Simulation summary

transition-state theory on ωB97M-V//r2SCAN+rVV10 with a CCSD(T) cluster correction gives the etch step (*Si)SiF3 + HF(g) → *SiH + SiF4(g) (HF breaking the last Si-Si back bond; once the site has reacted with 2 HF) on Si(111) covered by 1 ML H (one per top Si atom) (1.15 nm^2 surface supercell) (remark: r2SCAN+rVV10 missed its lab check on barriers) a log10 of the rate per empty site in s⁻¹ for gas-phase reactant at 1 Torr crossing the barrier at 25 °C of -24.3, a log10 of the rate per empty site in s⁻¹ for gas-phase reactant at 1 Torr crossing the barrier at 250 °C of -12.8, a log10 of the rate per empty site in s⁻¹ for gas-phase reactant at 1 Torr crossing the barrier at 600 °C of -6.6, a common logarithm of the elementary-step rate constant in s⁻¹ at 25 °C, referenced to the adsorbed state of -18.2 and a common logarithm of the elementary-step rate constant in s⁻¹ at 250 °C, referenced to the adsorbed state of -5.5.
transition-state theory on ωB97M-V//r2SCAN+rVV10 predicts that the reaction O-Hf(NEtMe)3* + HCOOH → O-Hf(NEtMe)2(O2CH)* + HNEtMe (co-reactant's ligand exchange; following O-H* + Hf(NEtMe)4 → O-Hf(NEtMe)3* + HNEtMe; the grafted Hf is bonded to one O and one OH of the surface) on α-cristobalite SiO2(101) with 4.9 single Si-OH groups per nm² (periodic surface cell, 1.63 nm²) (remark: r2SCAN+rVV10 missed its lab check on barriers; a higher saddle may lie on the way; a lower path may exist; the saddle may be that of another motion) has a base-10 logarithm of the per-site rate (s⁻¹, per free site) of barrier crossing from the gas at 1 Torr and 100 °C of 2.0, a base-10 logarithm of the per-site rate (s⁻¹, per free site) of barrier crossing from the gas at 1 Torr and 200 °C of 1.7, a base-10 logarithm of the per-site rate (s⁻¹, per free site) of barrier crossing from the gas at 1 Torr and 300 °C of 1.5, a base-10 logarithm of the per-site rate (s⁻¹, per free site) of barrier crossing from the gas at 1 Torr and 400 °C of 1.3, a log k (base 10, s⁻¹) referenced to the adsorbed state, T = 100 °C of 5.0 and a log k (base 10, s⁻¹) referenced to the adsorbed state, T = 200 °C of 6.5.